Calculated properties

Crystal	Method	Remark	log10 k_fwd (s⁻¹) at 200 °C	log10 k_fwd (s⁻¹) at 300 °C	log10 k_fwd (s⁻¹) at 400 °C	log₁₀(k_−1/s⁻¹), reverse step, per site with θ = 1 for each reacting adsorbate, T = 300 °C	log10 of the reaction probability per gas-surface collision at 300 °C
reaction Al(CH3CH(CH2)CH3)2(CH3CH(CH3)O)* → Al(CH3CH(CH2)CH3)(CH3CH(CH3)O)* + CH3CH(CH2)CH3* on Al-terminated Al3Ti(110)	harmonic transition-state theory on optB88-vdW//rev-vdW-DF2	the same calculation in rev-vdW-DF2 missed its lab check on barriers; no saddle, as the path falls straight to the products	11.5	11.6	11.6	9.7	0.0